Within r²SCAN+U, Cs16Li16Co7BO32 in P1 is found to have a mass per unit volume of 4.44 g/cc and an energy above the lowest-energy combination of other phases of 28 meV atom⁻¹.
Within r2SCAN, hexagonal CoPt in #194 is found to have a mass per unit volume of 15.72 g/cc, an energy above the lowest-energy combination of other phases of 53 meV atom⁻¹, a cohesive energy of the solid of 5.29 eV atom⁻¹ and a density of states at the Fermi level of 0.72 per eV per atom. Measurements on CoPt (P4/mmm) find a density of 15.5 g/cm³ (permanent magnet grade).
Within r2SCAN, monoclinic Si₄O₇S₂ in #15 is found to have a mass per unit volume of 2.25 g/cc, an energy above the lowest-energy combination of other phases of 55 meV atom⁻¹ and a cohesive energy of the solid of 5.89 eV atom⁻¹.
tetragonal BaIr₂GeSi in #129 was studied in r2SCAN, where its mass per unit volume equals 9.90 g/cc, its energy above the lowest-energy combination of other phases equals 32 meV atom⁻¹, its cohesive energy of the solid equals 5.76 eV atom⁻¹ and its density of states at the Fermi level equals 0.21 per eV per atom.
Within r2SCAN, monoclinic Cs₂CuNbOTe₃ in #14 is found to have a mass per unit volume of 4.61 g/cc, an energy above the lowest-energy combination of other phases of 39 meV atom⁻¹ and a cohesive energy of the solid of 3.86 eV atom⁻¹.
Within r²SCAN+U, YMoO3 in Pnma is found to have a mass per unit volume of 6.25 g/cc and an energy above the lowest-energy combination of other phases of -22 meV atom⁻¹.
tetragonal SiTe₂ in #88 was studied in r²SCAN+rVV10, where its mass per unit volume equals 3.91 g/cc, its energy above the lowest-energy combination of other phases equals 65 meV atom⁻¹ and its cohesive energy of the solid equals 3.29 eV atom⁻¹. Measurements on SiTe2 (CdI2 type, P-3m1) find a density of 4.39 g/cm³ (pycnometry).
triclinic ZnSeCl in #2 was studied in r²SCAN+rVV10, where its mass per unit volume equals 4.19 g/cc and its cohesive energy of the solid equals 2.77 eV atom⁻¹.
Within r²SCAN+rVV10, triclinic CsZn₄Ga₅Te₃Se₉ in #1 is found to have a mass per unit volume of 5.26 g/cc, an energy above the lowest-energy combination of other phases of -5 meV atom⁻¹ and a cohesive energy of the solid of 3.26 eV atom⁻¹.
Within r²SCAN+rVV10, hexagonal Ba₅CuAs₃ in #193 is found to have a mass per unit volume of 5.34 g/cc and a cohesive energy of the solid of 3.76 eV atom⁻¹.
Within r2SCAN, tetragonal Fe₅GeB₂ in #140 is found to have a mass per unit volume of 7.55 g/cc, an energy above the lowest-energy combination of other phases of 37 meV atom⁻¹, a cohesive energy of the solid of 5.11 eV atom⁻¹ and a density of states at the Fermi level of 0.47 per eV per atom.
triclinic LiSr₂Mg₂AlN₄ in #1 was studied in r2SCAN, where its mass per unit volume equals 3.86 g/cc, its energy above the lowest-energy combination of other phases equals 30 meV atom⁻¹ and its cohesive energy of the solid equals 4.10 eV atom⁻¹.
Within r2SCAN, BeSnAs2 in P-4m2 is found to have a mass per unit volume of 5.14 g/cc, an energy above the lowest-energy combination of other phases of 12 meV atom⁻¹ and a cohesive energy of the solid of 3.44 eV atom⁻¹.
monoclinic Nb₃₁WGe₁₅B in #8 was studied in r2SCAN, where its mass per unit volume equals 8.54 g/cc, its energy above the lowest-energy combination of other phases equals 34 meV atom⁻¹, its cohesive energy of the solid equals 6.15 eV atom⁻¹ and its density of states at the Fermi level equals 0.37 per eV per atom.
Within r²SCAN+rVV10, monoclinic La₃CoC₄ in #12 is found to have a mass per unit volume of 6.46 g/cc, an energy above the lowest-energy combination of other phases of -18 meV atom⁻¹, a cohesive energy of the solid of 6.39 eV atom⁻¹ and a density of states at the Fermi level of 0.18 per eV per atom.
triclinic PbSn₃(SO₄)₄F₈ in #1 was studied in r²SCAN+rVV10, where its mass per unit volume equals 4.73 g/cc, its energy above the lowest-energy combination of other phases equals 66 meV atom⁻¹ and its cohesive energy of the solid equals 4.21 eV atom⁻¹.